First-principles data

r²SCAN+rVV10 gives the reaction Ge-S + NH3 → Ge-NH2 + H-S of one molecule with one Ge-S bond in GeS2 (amorphous) (at one typical 2.23 Å bond of the attacked GeS4 unit, leaving S shared by 2 Ge with a bond angle of 109°, transition-state values) (remark: a learned potential made the glass; a higher saddle may lie on the way) an imaginary wavenumber ν̃‡ with the spectator glass atoms fixed of 200 cm-1, an interatomic distance from the attacked Ge center to the leaving-group S of 3.14 Å, a distance of the molecule's nitrogen atom from the attacked germanium atom of 1.85 Å, a N–H distance (N from the molecule, H the transferred atom) of 2.01 Å and a distance of the transferred hydrogen atom from the leaving sulfur atom of 1.37 Å.
r²SCAN+rVV10 predicts that the reaction Si-O + H2 → Si-H + H-O of one molecule with one Si-O bond in amorphous ZrSiO4 (at one 1.67 Å bond picked for a low product, with the attacked Si bonded to 4 O, and the leaving O to 1 Si and 2 Zr at angles of 98° and 105° to the bond, at the transition state) (remark: a learned potential made the glass) has an imaginary wavenumber ν̃‡ with the spectator glass atoms fixed of 517 cm-1, an interatomic distance from the attacked Si center to the leaving-group O of 2.37 Å, a Si–H attack distance (target atom to the attacking atom of the molecule) of 1.76 Å, a distance d(H–H) between the molecule's attacking atom and the atom being transferred of 0.84 Å and a distance of the transferred hydrogen atom from the leaving oxygen atom of 1.56 Å.